DFT results

Task: estimate the r²SCAN (VASP, free layers: 3, layers: 6) result for O/Nb/Rh/Nb(110) at -2% strain.
Answer: energy of adsorption of oxygen at 1/4 ML surface coverage -5.42 eV and energy of adsorption of additional oxygen from 1/4 up to 1/2 monolayer coverage -4.79 eV

Task: estimate the r2SCAN result for the Se-for-Si substitution in layer 2 of a-Ti0.50Si0.50/Si interface sample 14 (site 2, NN: 2 Ti + 3 Si).
Answer: dopant-induced volume change ΔV 14.4 Å^3, energy change remaining after removal of the dopant 0.65 eV and absolute residual volume change after dopant removal 17 Å^3

Task: estimate the r²SCAN (VASP, relaxed) result for Sn for Si in plane 1 (site 1, with 3 Ti, 2 Ge and 1 Si as neighbours) at a contact of amorphous Ti0.62(Si,Ge)0.38 on Si0.5Ge0.5, sample 3.
Answer: segregation energy ΔE_seg vs. bulk -0.38 eV, electron Schottky barrier shift ΔφBn -0.06 eV and dopant-induced volume change ΔV 8.09 Å^3

Task: estimate the r²SCAN (our DFT code, on a learned potential's structure, mesh ang: 45) result for a (11-21)-plane grain boundary in elemental Ru.
Answer: EGB 1.02 J m⁻²